## NaCl-type neptunium monosulfide, (0 0 1) face, 10.8-Å-thick slab
PBEsol+SOC results
work function: 2.89 eV

## InPtF₆ (No. 12), sheet, 2L
DFT-PBEsol results
work function: 6.34 eV

## Mo₃TaCN (No. 44), (1 0 0) face, 8.5-Å-thick slab
DFT-r2SCAN results
work function: 4.07 eV

## Ti2PtAl3 (Cmmm), (010) surface, 12.0 Å film
DFT (LDA) results
work function: 4.27 eV

## NiScC₂, (100) film, thickness of about 8 Å, with substitution of the outermost Ni by Fe
DFT-HSE06 results
remark: doubtful
work function: 3.72 eV

## PdSrAs (No. 194), (112̄0) face, 6.4-Å-thick slab
DFT-PBEsol results
work function: 3.58 eV

## Y6In2C (Fm-3m), (111) surface, 11.2 Å film
HISS results
work function: 3.75 eV

## PtLa (No. 225), (1 1 0) face, 16.8-Å-thick slab
DFT-PBEsol results
work function: 3.24 eV

## FeCrVSi (No. 216), (1 1 0) face, 8.0-Å-thick slab
rMS-RPBEl results
remark: doubtful
work function: 4.48 eV

## Mn2FeAl3 (P4/mmm), (110) surface, 4.0 Å film
DFT-HSE06 results
remark: doubtful
work function: 4.51 eV

## TiWSi₂ (No. 31), (1 0 0) face, 4.0-Å-thick slab
DFT (LDA) results
work function: 4.58 eV

## Zn₅Zr₄Ca (No. 123), (1 1 0) face, 7.1-Å-thick slab
DFT-HSE06 results
work function: 3.90 eV

## Cu₂Ba₃O₅ (No. 71), (0 1 0) face, 8.1-Å-thick slab
WC results
work function: 2.96 eV

## GaRhLa, (10-10) film, ~12 Å thick, indexed on the ordered crystal's axes, outermost La replaced by Zr
HSE12s results
work function: 3.63 eV

## Au₃Pd₃Mg (No. 176), (101̄1) face, 7.6-Å-thick slab
DFT-HSE06 results
work function: 4.46 eV

## HfCrP, (001) film, about 8 Å thick, with Zr for the outermost Hf
DFT-PBEsol results
work function: 3.84 eV

## InSb (indium monoantimonide), (110) film, thickness of about 8 Å, with substitution of the outermost Sb by N
DFT-r2SCAN results
work function: 4.45 eV

## Mo₅V₄Ta (No. 123), (1 1 0) face, 8.7-Å-thick slab
DFT-r2SCAN results
work function: 4.64 eV

## VB₃ (No. 12), (0 0 1) face, 11.0-Å-thick slab
mBEEF results
work function: 4.42 eV

## WSiC₂ (No. 160), (112̄0) face, 4.6-Å-thick slab
DFT-r2SCAN results
work function: 4.62 eV

## Pt₂IrS₆ (No. 12), sheet, 1-layer slab
r2SCAN+D3(BJ) results
work function: 6.27 eV

## fluorite protactinium(IV) oxide, (1 1 1) face, 12.5-Å-thick slab
r2SCAN+D4 results
work function: 2.49 eV

## TaRb₂Cl₆ (No. 225), (1 1 1) face, 17.2-Å-thick slab
DFT (LDA) results
remark: doubtful
work function: 3.63 eV

## AlIn₂ (No. 70), (0 1 0) face, 9.7-Å-thick slab
r2SCAN+rVV10 results
work function: 4.12 eV